Calculations on Zr on Y's site in cubic Y2O3 (space group Ia-3) (charge 0, spin 1/2, on the Y site with 6 O at a mean 2.28 Å, about C3 symmetry, nucleus: O with 1 Zr at 2.25 Å and 3 Y at 2.29 to 2.33 Å, 2.25 Å from the atom with the most spin, mean of 3 alike) with HSE06 hybrid DFT yield a ¹⁷O HFC principal value Aii (lowest in magnitude) of -1.24 MHz, an intermediate-magnitude principal value of the ¹⁷O hyperfine tensor of -1.54 MHz, a ¹⁷O principal hyperfine coupling constant (largest in magnitude) of -5.69 MHz and a core-polarization contribution to the ¹⁷O isotropic hyperfine coupling constant of 0.67 MHz.
With HSE06 hybrid DFT, we obtain for Pd on Hf's site in monoclinic HfO2 (space group P21/c) (charge +1, spin 1/2, about C1 symmetry, nucleus: O with 1 Pd at 2.01 Å and 2 Hf at 2.32 to 2.33 Å, with the most spin) a ¹⁷O HFC principal value Aii (lowest in magnitude) of 63.3 MHz, an intermediate-magnitude principal value of the ¹⁷O hyperfine tensor of 74.1 MHz, a ¹⁷O principal hyperfine coupling constant (largest in magnitude) of -310 MHz and a core-polarization contribution to the ¹⁷O isotropic hyperfine coupling constant of 112 MHz.
Calculations on Y on Zr's site in monoclinic ZrO2 (space group P21/c) (charge +1, spin 1, about C1 symmetry, nucleus: O with 2 Zr at 2.01 to 2.14 Å and 1 Y at 2.17 Å, 2.83 Å from the atom with the most spin) with HSE06 hybrid DFT (remark: a lower, rearranged state exists) yield a ¹⁷O HFC principal value Aii (lowest in magnitude) of -0.15 MHz, an intermediate-magnitude principal value of the ¹⁷O hyperfine tensor of -1.20 MHz, a ¹⁷O principal hyperfine coupling constant (largest in magnitude) of -9.26 MHz and a core-polarization contribution to the ¹⁷O isotropic hyperfine coupling constant of 2.68 MHz.
With HSE06 hybrid DFT, we obtain for the nitrogen-sodium pair (N(O)–Na(i)) in low quartz (SiO2) (charge +1, spin 1/2, about C1 symmetry, nucleus: O with 2 Si at 1.59 to 1.62 Å, 2.74 Å from the atom with the most spin) a ¹⁷O HFC principal value Aii (lowest in magnitude) of 1.29 MHz, an intermediate-magnitude principal value of the ¹⁷O hyperfine tensor of 1.65 MHz, a ¹⁷O principal hyperfine coupling constant (largest in magnitude) of -5.70 MHz and a core-polarization contribution to the ¹⁷O isotropic hyperfine coupling constant of 1.76 MHz.
With HSE06 hybrid DFT, we obtain for As on Ge's site next to As on Ge's site in rutile GeO2 (space group P42/mnm) (charge +1, spin 1/2, about C2v symmetry, nucleus: O with 2 As at 1.81 to 2.01 Å and 1 Ge at 1.95 Å, 2.01 Å from the atom with the most spin, mean of 2 alike) (remark: this charge is never the stable one) a ¹⁷O HFC principal value Aii (lowest in magnitude) of -106 MHz, an intermediate-magnitude principal value of the ¹⁷O hyperfine tensor of -107 MHz, a ¹⁷O principal hyperfine coupling constant (largest in magnitude) of -151 MHz and a core-polarization contribution to the ¹⁷O isotropic hyperfine coupling constant of 9.95 MHz.
Calculations on the lanthanum-oxygen pair (La(Al)–O(i)) in alpha-Al2O3 (charge +1, spin 1/2, about C1 symmetry, nucleus: O with 4 Al at 1.82 to 1.99 Å, 2.96 Å from the atom with the most spin) with HSE06 hybrid DFT yield a ¹⁷O HFC principal value Aii (lowest in magnitude) of -0.65 MHz, an intermediate-magnitude principal value of the ¹⁷O hyperfine tensor of -0.76 MHz, a ¹⁷O principal hyperfine coupling constant (largest in magnitude) of -6.73 MHz and a core-polarization contribution to the ¹⁷O isotropic hyperfine coupling constant of 1.35 MHz.
Calculations on substitutional vanadium on the gallium site in beta-Ga2O3 (space group C2/m, No. 12) (charge 0, spin 1, on the Ga site with 6 O at a mean 2.00 Å, about Cs symmetry, nucleus: O with 2 Ga at 1.84 Å and 1 V at 1.95 Å, 1.95 Å from the atom with the most spin) with HSE06 hybrid DFT yield a ¹⁷O HFC principal value Aii (lowest in magnitude) of 1.60 MHz, an intermediate-magnitude principal value of the ¹⁷O hyperfine tensor of 3.54 MHz, a ¹⁷O principal hyperfine coupling constant (largest in magnitude) of 6.90 MHz and a core-polarization contribution to the ¹⁷O isotropic hyperfine coupling constant of -0.91 MHz.
Calculations on the oxygen-oxygen pair (O(i)–O(i)) in A-La2O3 (charge -1, spin 1/2, about C1 symmetry, nucleus: O with 1 O at 1.44 Å and 4 La at 2.47 to 3.11 Å, part of the defect, 5.64 Å from the atom with the most spin) with HSE06 hybrid DFT (remark: this charge is never the stable one) yield a ¹⁷O HFC principal value Aii (lowest in magnitude) of -0.12 MHz, an intermediate-magnitude principal value of the ¹⁷O hyperfine tensor of 0.16 MHz, a ¹⁷O principal hyperfine coupling constant (largest in magnitude) of 0.26 MHz and a core-polarization contribution to the ¹⁷O isotropic hyperfine coupling constant of 0.00 MHz.
Calculations on Ru on Sn's site in rutile SnO2 (space group P42/mnm) (charge +1, spin 3/2, about D2h symmetry, nucleus: O with 1 Ru at 1.98 Å and 2 Sn at 2.11 Å, 1.98 Å from the atom with the most spin, mean of 2 alike) with HSE06 hybrid DFT yield a ¹⁷O HFC principal value Aii (lowest in magnitude) of -0.06 MHz, an intermediate-magnitude principal value of the ¹⁷O hyperfine tensor of 4.64 MHz, a ¹⁷O principal hyperfine coupling constant (largest in magnitude) of -9.75 MHz and a core-polarization contribution to the ¹⁷O isotropic hyperfine coupling constant of 3.69 MHz.
With HSE06 hybrid DFT, we obtain for the lithium-sodium pair (Li(Mg)–Na(Mg)) in rock-salt MgO (charge -1, spin 1/2, about Cs symmetry, nucleus: O with 4 Mg at 2.00 to 2.05 Å, 1 Li at 2.11 Å and 1 Na at 2.20 Å, 3.27 Å from the atom with the most spin) (remark: HSE06, which gave the structure, may spread the hole too far) a ¹⁷O HFC principal value Aii (lowest in magnitude) of 3.01 MHz, an intermediate-magnitude principal value of the ¹⁷O hyperfine tensor of 3.04 MHz, a ¹⁷O principal hyperfine coupling constant (largest in magnitude) of -16.9 MHz and a core-polarization contribution to the ¹⁷O isotropic hyperfine coupling constant of 5.47 MHz.
Calculations on the silicon-tungsten pair (Si(Hf)–W(Hf)) in Hf1 O4 Zr1 (space group Pc, No. 7) (polar orthorhombic phase, Hf and Zr in alternate (001) planes, charge +1, spin 1/2, about C1 symmetry, nucleus: O with 1 W at 1.97 Å, 1 Hf at 2.18 Å and 1 Zr at 2.22 Å, 1.97 Å from the atom with the most spin) with HSE06 hybrid DFT yield a ¹⁷O HFC principal value Aii (lowest in magnitude) of 7.40 MHz, an intermediate-magnitude principal value of the ¹⁷O hyperfine tensor of 9.58 MHz, a ¹⁷O principal hyperfine coupling constant (largest in magnitude) of -16.2 MHz and a core-polarization contribution to the ¹⁷O isotropic hyperfine coupling constant of 4.40 MHz.
Calculations on substitutional molybdenum on the titanium site in tetragonal SrTiO3 (space group I4/mcm, No. 140) (charge +1, spin 1/2, about C1 symmetry, nucleus: O with 1 Mo at 1.94 Å, 1 Ti at 2.02 Å and 2 Sr at 2.72 to 2.76 Å, 1.94 Å from the atom with the most spin) with HSE06 hybrid DFT (remark: some of the distortion may be the host's own) yield a ¹⁷O HFC principal value Aii (lowest in magnitude) of 7.26 MHz, an intermediate-magnitude principal value of the ¹⁷O hyperfine tensor of 9.39 MHz, a ¹⁷O principal hyperfine coupling constant (largest in magnitude) of -19.4 MHz and a core-polarization contribution to the ¹⁷O isotropic hyperfine coupling constant of 6.00 MHz.